{"compound": "amorphous In-Ga-O with In:Ga = 3:1", "system": "O atom (bonded to 3 In and 1 Ga; to 2 In and 1 Ga without the defect; 3.99 Å from the defect) at interstitial H (charge -1; as H on metal; nearest metals In at 1.8 Å, In at 1.9 Å, Ga at 2.8 Å, Ga at 3.2 Å and In at 3.5 Å)", "method": "r2SCAN meta-GGA", "remark": "not checked against measurements; a learned potential made the glass; usually not the lowest form at this charge; without the cell's charged background, about 0.2 eV higher per unit of positive charge; with the core hole its sign may differ", "ΔEB(O 1s, initial state) with respect to the pristine-film O average [eV]": -0.36, "O 1s BE shift (initial state only, same atom, defective minus pristine) [eV]": 0.02}
{"compound": "slab model of the orthorhombic Pca21 Hf0.5Zr0.5O2 (011) surface (free-standing, 4 cation layers)", "system": "polar axis along c, alternating Hf and Zr planes, 1 OH⁻ adsorbed on the positive surface and 1 H⁺ on the negative surface per 37 Å² cell", "method": "r2SCAN+rVV10", "remark": "the same calculation in HSE06 missed its lab check; sensitive to the arrangement of H; the k-mesh can miss a band edge", "ionisation potential from the bulk valence band maximum at the positively polarised face [eV]": 7.28, "ionisation energy I from bulk Ev at the surface with negative bound charge [eV]": 6.15}
{"compound": "Cu (copper)", "space_group": "Fm-3m, no. 225", "system": "P_i, lowest-energy site, P referenced to PH3 with H2 as by-product", "method": "r2SCAN+rVV10 on rescaled r2SCAN geometries", "remark": "not checked against measurements", "solution energy without ZPE correction [eV]": 2.39, "solution energy with zero-point vibrational energy (ZPVE) evaluated at the r2SCAN level [eV]": 2.21}
{"compound": "InGaZnO4:Nb (R3m, 25% substitution on the Zn site, [Nb] = 3.1×10²¹ cm⁻³)", "system": "crystal with separate Ga and Zn layers, neutral dopants in a periodic supercell, undoped r2SCAN lattice parameters, without SOC", "method": "LAK on r2SCAN geometries", "remark": "not checked against measurements", "doped-to-undoped band velocity ratio at the Fermi surface, corrected for supercell band folding": 0.99, "spectral weight of the band crossing EF after unfolding [%]": 95, "site-projected band weight on Nb (Fermi surface) [%]": 1.9, "wavefunction weight of the undoped band on the replaced atom at kF [%]": 2.0}
{"compound": "GaN (gallium nitride)", "system": "Fe_i, charge +1, spin 3/2, about C3v symmetry, nucleus: Ga with 4 N at 1.92 to 2.01 Å and 1 Fe at 2.53 Å, 2.53 Å from the atom with the most spin, mean of 3 alike", "method": "r2SCAN on HSE06 geometries", "Voronoi atomic spin population ρ [electrons]": -0.001}
{"compound": "an isolated pair of neutral Cr and Y atoms", "system": "lowest electronic state found, head-on collision, by centre-of-mass energy", "method": "scalar-relativistic PBE0", "remark": "not checked against measurements", "internuclear separation at closest approach for E = 1000 eV [Å]": 0.578, "internuclear separation at closest approach for E = 3000 eV [Å]": 0.3986}
{"compound": "Ga3≡N• dangling bond near the HfO2/GaN(0001) interface", "system": "1.1 Å into the GaN from interface 2, the N face, (000-1), of GaN against HfO2, total charge 0, reaction: N• + H2 → N-H + H", "method": "r2SCAN+rVV10", "remark": "one path at one site in one model; the released atom ends up bonded, not free; not checked against measurements", "saddle-point energy relative to the neutral dangling bond and H2 at infinite separation [eV]": 0.58, "final-state energy, EFS, with the bare neutral dangling bond and H2 in the gas phase as the energy zero [eV]": -0.38, "energy of the separated products relative to the separated reactants [eV]": 0.08}
{"compound": "HF attack on a GeH(SiH3)(OH)-SiH3 cluster representing SiGe with Ge–Si bond rupture in aqueous medium", "system": "associative attack at 1 molar etchant, with 3 more water molecules included explicitly", "method": "PBE0-D3(BJ)/SMD//B3LYP-D4", "remark": "this method missed its lab check; the change with temperature is unreliable; ωB97M-V's barriers for Ge and SiGe are far above those from measured etch rates", "log10(k_Eyring/s⁻¹) per bond at 80 °C with 1 mol/L etchant": -11.4}
{"compound": "gas-phase reaction GeHEt3 → GeEt3 + H", "method": "a collision-limit estimate on ωB97M-V//PBE0-D3(BJ)", "remark": "not checked against measurements", "upper-bound log10 k(p→∞) at 200 °C, with k in s⁻¹": -22.4, "upper-bound log10 k(p→∞) at 300 °C, with k in s⁻¹": -15.5, "upper-bound log10 k(p→∞) at 400 °C, with k in s⁻¹": -10.7}
{"compound": "amorphous InGaZnO4 cooled from the melt at 3 K/ps", "system": "O atom (bonded to 1 In, 1 Ga and 1 Zn at 1.87 to 2.12 Å), quenched structure 5, no defects", "method": "LAK on r2SCAN geometries", "remark": "such values missed their lab check; a learned potential made the glass", "C_Q (e²qQ/h) of ¹⁷O [MHz]": 4.02}
{"compound": "acetic acid adsorbed on α-cristobalite SiO2(101) with 4.9 F per nm²", "system": "coverage 0.61 per nm², intact", "method": "rev-vdW-DF2//r2SCAN+rVV10", "remark": "not checked against measurements", "binding energy to the surface (negative if bound) [eV]": -0.44}
{"compound": "the aqueous cleavage of the Si-C bond of Si(OH)3-C(SiH3)3 (a cluster model of SiC or SiCO) by HF", "system": "3 further explicit waters, etchant at 1 mol/L, associative path", "method": "ωB97M-V/C-PCM//B3LYP-D4", "remark": "this method missed its lab check; the change with temperature is unreliable; rough, as its top isn't a saddle", "log10(k_Eyring/s⁻¹) per bond at 80 °C with 1 mol/L etchant": -6.8}